Calculated properties

potassium plutonium oxide (K5Pu3O12) (No. 189) | r²SCAN | site-resolved magnetic moment (Pu): 1.64 μ_B
yttrium palladium antimonide (Y5PdSb2) (No. 62) | r2SCAN+rVV10 | site-resolved magnetic moment (Pd): 0.04 μ_B
sodium lead neptunium selenide (Na3Pb2NpSe6) (No. 12) | r2SCAN+rVV10 | site-resolved magnetic moment (Np): 2.97 μ_B
intermetallic VNi14Rh (No. 38) | r²SCAN | site-resolved magnetic moment (V): -0.90 μ_B | site-resolved magnetic moment (Rh): 0.45 μ_B